DFT results

Ti2NbPd (P4/mmm, no. 123) by PET-OMat-S (machine-learned potential) (remark: without LO-TO splitting) => top zone-centre optical mode 249 1/cm
SrMg2Rh (R3m, no. 160) by DFT (PBEsol) (remark: without LO-TO splitting) => top zone-centre optical mode 319 1/cm
Fe6Pt5Ni (Immm, no. 71) by DFT (PBEsol) (remark: without LO-TO splitting) => top zone-centre optical mode 259 1/cm
Mg3Hf2 (R-3m, no. 166) by PET-MAD-S 1.6 (machine-learned potential) (remark: without LO-TO splitting) => top zone-centre optical mode 247 1/cm
CaRu4Ge6 (I-42m, no. 121) by DFT (PBEsol) (remark: without LO-TO splitting) => top zone-centre optical mode 320 1/cm
Pb6STe5 (P-3m1, no. 164) by PET-OMat-S (machine-learned potential) (remark: without LO-TO splitting) => top zone-centre optical mode 187 1/cm
TaRhAl2 (P4/mmm) by PET-MAD-S 1.6 (machine-learned potential) (remark: without LO-TO splitting) => top zone-centre optical mode 354 1/cm
Ti2PdS6 (P-1, no. 2) by PET-OMAD-S+D3(BJ) (machine-learned potential) (remark: without LO-TO splitting) => top zone-centre optical mode 438 1/cm
V5Ni (Cmmm, no. 65) by MACE-MPA-0 (machine-learned potential) (remark: without LO-TO splitting) => top zone-centre optical mode 252 1/cm
YPd3Au4 (I4/mmm, no. 139) by MACE-MPA-0 (machine-learned potential) (remark: without LO-TO splitting) => top zone-centre optical mode 164 1/cm
AuIn3 (Pmmn, no. 59) by PET-OMat-S (machine-learned potential) (remark: doubtful: it relaxed to a cell whose proportions differ from the given one's by over 8%; without LO-TO splitting) => top zone-centre optical mode 155 1/cm
Mg2AuGaSe4 (I-42m, no. 121) by PET-OMat-S (machine-learned potential) (remark: without LO-TO splitting) => top zone-centre optical mode 272 1/cm
Ti4Ga5Sn (P4/m, no. 83) by MACE-MPA-0 (machine-learned potential) (remark: without LO-TO splitting) => top zone-centre optical mode 233 1/cm
HfTaNiSi2 (C2/m, no. 12) by PET-OMat-S (machine-learned potential) (remark: without LO-TO splitting) => top zone-centre optical mode 476 1/cm
YLuS3 (Cmcm, no. 63) by DFT (PBEsol) (remark: without LO-TO splitting) => top zone-centre optical mode 351 1/cm
Rb2RuCl5Br (I4mm, no. 107) by DFT (PBEsol) (remark: without LO-TO splitting) => top zone-centre optical mode 327 1/cm
BaMnRhP2 (I-4m2) by DFT (PBEsol) (remark: without LO-TO splitting) => top zone-centre optical mode 403 1/cm
Cs2RuO2Cl4 (I4/mmm, no. 139) by SevenNet-0 (machine-learned potential) (remark: without LO-TO splitting) => top zone-centre optical mode 829 1/cm
Fe5As (Cmmm, no. 65) by PET-OMat-S (machine-learned potential) (remark: without LO-TO splitting) => top zone-centre optical mode 296 1/cm
Tl2WCl4Br2 (C2/m) by r2SCAN meta-GGA (remark: without LO-TO splitting) => top zone-centre optical mode 341 1/cm
In3SnBi (P21/m) by r2SCAN meta-GGA (remark: without LO-TO splitting) => top zone-centre optical mode 115 1/cm
TiMo8 (I4/mmm, no. 139) by DFT (PBEsol) (remark: without LO-TO splitting) => top zone-centre optical mode 284 1/cm
SrAu3Sn3 (Pmmn, no. 59) by SevenNet-0 (machine-learned potential) (remark: doubtful: it relaxed to a cell whose proportions differ from the given one's by over 8%; without LO-TO splitting) => top zone-centre optical mode 129 1/cm
MoCo5Pt6 (Immm, no. 71) by DFT (PBEsol) (remark: without LO-TO splitting) => top zone-centre optical mode 251 1/cm
ScCoTiSi2 (C2/m, no. 12) by DFT (PBEsol) (remark: without LO-TO splitting) => top zone-centre optical mode 448 1/cm
Ba2CaFeO6 (Fm-3m, no. 225) by MACE-MPA-0 (machine-learned potential) (remark: without LO-TO splitting) => top zone-centre optical mode 509 1/cm
Hf3Nb2C3N2 (I4/mmm, no. 139) by DFT (PBEsol) (remark: without LO-TO splitting) => top zone-centre optical mode 642 1/cm
TiSn2S6 (P-31m, no. 162) by DFT-LDA (remark: doubtful: it relaxed to a cell whose proportions differ from the given one's by over 8%; without LO-TO splitting) => top zone-centre optical mode 333 1/cm
Hf3TaMn4 (P4/mmm, no. 123) by PET-OMat-S (machine-learned potential) (remark: without LO-TO splitting) => top zone-centre optical mode 242 1/cm
SrAg2GaSn (Imm2) by DFT (PBEsol) (remark: without LO-TO splitting) => top zone-centre optical mode 205 1/cm
ordered Cs0.5Rb0.5CdP (P-3m1, no. 164) by DFT (PBEsol) (remark: without LO-TO splitting) => top zone-centre optical mode 271 1/cm
Ta7Mo (R-3m, no. 166) by DFT (PBEsol) (remark: without LO-TO splitting) => top zone-centre optical mode 192 1/cm